crystal  space group  case  method  remark  result
C  Fd-3m  Mg on C's site, charge -1, spin 1/2, about C3v symmetry, nucleus: C with 4 C at 1.49 to 1.56 Å and 1 Mg at 2.55 Å, 1.49 Å from the atom with the most spin, mean of 3 alike  r²SCAN on HSE06 geometries  in a test radical the isotropic part was over 25% off the all-electron value  A$_{iso}$(¹³C) -16.9 MHz; anisotropic ¹³C HFC A$_{aniso}$ (A∥ = A$_{iso}$ + 2A_aniso) 1.91 MHz
3C-SiC  F$\bar{4}$3m, #216  carbon-site oxygen (OC), 3C polytype, charge +1, spin 1/2, about Td symmetry, nucleus: C with 4 Si at 1.89 Å, 5.53 Å from the atom with the most spin, mean of 8 alike  HSE06 hybrid DFT  the cell is far too small for this state  A$_{iso}$(¹³C) 13.4 MHz; anisotropic ¹³C HFC A$_{aniso}$ (A∥ = A$_{iso}$ + 2A_aniso) 0.01 MHz; Voronoi atomic spin population ρ 0.002 electrons; site-projected net spin of s character (PAW sphere) 0.002 electrons
β-Si$_3$N$_4$  P6$_3$/m, #176  silicon-site carbon (CSi), charge +1, spin 1/2, about Cs symmetry, nucleus: C with 3 N at 1.37 to 1.40 Å, part of the defect, 2.51 Å from the atom with the most spin  DD-PBE0 on HSE06 geometries  -  A$_{iso}$(¹³C) 0.30 MHz; anisotropic ¹³C HFC A$_{aniso}$ (A∥ = A$_{iso}$ + 2A_aniso) 0.84 MHz; Voronoi atomic spin population ρ -0.001 electrons
α-quartz SiO$_2$  -  carbon–carbon defect pair (CSi–CO), charge -1, spin 1/2, about C1 symmetry, nucleus: C with 1 C at 1.50 Å and 2 Si at 1.85 to 2.08 Å, part of the defect and with the most spin  DD-PBE0 on HSE06 geometries  this charge is never the stable one  A$_{iso}$(¹³C) 112 MHz; anisotropic ¹³C HFC A$_{aniso}$ (A∥ = A$_{iso}$ + 2A_aniso) 72.1 MHz; Voronoi atomic spin population ρ 0.839 electrons
bixbyite In2O3  Ia-3  C on O's site next to a vacancy of O, charge +1, spin 1/2, about C1 symmetry, nucleus: C with 4 In at 2.11 to 2.45 Å, part of the defect and with the most spin  HSE06 hybrid DFT  this charge is never the stable one  A$_{iso}$(¹³C) 65.9 MHz; anisotropic ¹³C HFC A$_{aniso}$ (A∥ = A$_{iso}$ + 2A_aniso) 59.7 MHz; Voronoi atomic spin population ρ 0.738 electrons; site-projected net spin of s character (PAW sphere) 0.022 electrons; l = 1 component of the spin population in the atom's PAW sphere 0.353 electrons
α-Al$_2$O$_3$  -  oxygen-site carbon (CO), charge 0, spin 1, about C2 symmetry, nucleus: C with 4 Al at 1.94 to 2.09 Å, part of the defect and with the most spin  r²SCAN on HSE06 geometries  in a test radical the isotropic part was over 25% off the all-electron value  A$_{iso}$(¹³C) 72.5 MHz; anisotropic ¹³C HFC A$_{aniso}$ (A∥ = A$_{iso}$ + 2A_aniso) -35.1 MHz
diamond cubic Si  -  carbon interstitial defect ($\mathrm{C_{i}}$), charge -1, spin 1/2, about Cs symmetry, nucleus: C with 3 Si at 1.76 to 1.81 Å, part of the defect, 1.76 Å from the atom with the most spin  PBEsol on HSE06 geometries  rough, as it's sensitive to the k-mesh  A$_{iso}$(¹³C) 2.73 MHz; anisotropic ¹³C HFC A$_{aniso}$ (A∥ = A$_{iso}$ + 2A_aniso) 1.14 MHz
zinc blende Si$_{0.5}$Ge$_{0.5}$  F$\bar{4}$3m, #216  carbon interstitial defect ($\mathrm{C_{i}}$), an ordered alloy, charge +1, spin 1/2, about C2v symmetry, nucleus: C with 2 Si at 1.84 Å and 1 Ge at 1.88 Å, part of the defect and with the most spin  PBEsol on HSE06 geometries  sensitive to the k-mesh; rough, as it's sensitive to the k-mesh  A$_{iso}$(¹³C) 17.1 MHz; anisotropic ¹³C HFC A$_{aniso}$ (A∥ = A$_{iso}$ + 2A_aniso) 17.3 MHz